the N-for-O substitution in amorphous Ga-Zn oxide with 5 Ga to every 1 Zn (at an O site originally bonded to Ga at 1.84 Å, Ga at 1.86 Å, Ga at 2.01 Å) was studied in DD-PBE0 (remark: a learned potential made the glass; not checked against measurements, and a related check on crystals missed; one site in one model; may include the glass's own relaxation; includes a lasting rearrangement of the glass), where its transition level (1+/1-) below Ec equals 2.15 eV and its transition level (1+/1-) above Ev equals 2.74 eV.